DFT results

compound & system & theory & remark & result \\
\hline
the transition state in the aqueous cleavage of the Ge-H bond of GeH(SiH3)2-H (a cluster model of SiGe) by HF2⁻ & 3 further explicit waters, etchant at 1 mol/L, direct path with no adduct; at this point: 2 Ge-F bonds form, Ge-H breaks and H transfer & ωB97M-V/SMD//B3LYP-D4 & - & Wiberg bond index of the Ge–H bond to the leaving group 0.34; intrinsic atomic orbital (IAO) charge on the Ge center 0.36 e; q_IAO(leaving H) -0.24 e \\
the transition state in the aqueous cleavage of the Ge-H bond of GeH(GeH3)2-H (a cluster model of germanium) by F⁻ & 1 further explicit water, etchant at 1 mol/L, direct path with no adduct; at this point: Ge-F forms, Ge-H breaks and H transfer & ωB97M-V/SMD//B3LYP-D4 & - & Wiberg bond index of the Ge–H bond to the leaving group 0.12; intrinsic atomic orbital (IAO) charge on the Ge center 0.56 e; q_IAO(leaving H) -0.22 e; Wiberg index for the partially formed Ge-F bond 0.50 \\
transition state in the aqueous cleavage of the Ge-H bond of GeH2(SiH3)-H (a cluster model of SiGe) by water & 3 further explicit waters, in pure water, direct path with no adduct; at this point: Ge-O forms, Ge-H breaks and 4 H transfers & ωB97M-V/SMD//B3LYP-D4 & - & Wiberg bond index of the Ge–H bond to the leaving group 0.53; intrinsic atomic orbital (IAO) charge on the Ge center 0.42 e; q_IAO(leaving H) -0.30 e; Wiberg index for the partially formed Ge-O bond 0.37 \\
intermediate in the aqueous cleavage of the Ge-H bond of Ge(GeH3)2F-H (a cluster model of germanium) by HF2⁻ & 3 further explicit waters, etchant at 1 mol/L, associative path; at this point: adduct & ωB97M-V/SMD//B3LYP-D4 & - & Wiberg bond index of the Ge–H bond to the leaving group 0.94; intrinsic atomic orbital (IAO) charge on the Ge center 0.60 e; q_IAO(leaving H) -0.09 e \\
the transition state in the aqueous oxidation of the Ge-H bond of Ge(GeH3)2(SiH3)-H (a cluster model of SiGe) by H2O2 & 3 further explicit waters, etchant at 1 mol/L, one-step oxidation; at this point: Ge-O forms, H-O forms, Ge-H breaks, O-O breaks and 4 H transfers & ωB97M-V/SMD//B3LYP-D4 & probably too high, as this functional overestimates saddles with a long O-O bond & Wiberg bond index of the Ge–H bond to the leaving group 0.62; intrinsic atomic orbital (IAO) charge on the Ge center 0.01 e; q_IAO(leaving H) 0.06 e; Wiberg index for the partially formed Ge-O bond 0.12 \\